Simulation summary

ilmenite NaSbO$_{3}$ (R$\bar{3}$, No. 148), (10$\bar{1}$1) slab, thickness t = 13.5 Å
functional: PBE
theoretical smallest direct gap: 1.806 eV
experiment: bulk NaSbO3 (ilmenite, R-3): band gap = 3.6 eV

MoWS3Se (P3m1), P substituting for S (site 3 of 6), 4.17% P
functional: PBE+D3(BJ)
lattice constant a: 3.188 Å
lattice constant c: 24.31 Å
mean distance from the doped site to its 3 nearest neighbours: 2.421 Å
change in volume per atom: -0.490 %

Bi4 Sb2 Te9 (C2/m, No. 12), two-dimensional (2D) nanosheet, N = 2 layers
functional: PET-MAD-S 1.6+D3(BJ) (machine-learned potential)
cleavage energy: 0.33 J/m2

ordered Cd$_{0.5}$Zn$_{0.5}$Te (I$\bar{4}$2d, No. 122), (110) slab, thickness t = 8.9 Å
functional: PBE
surface energy: 0.24 J/m2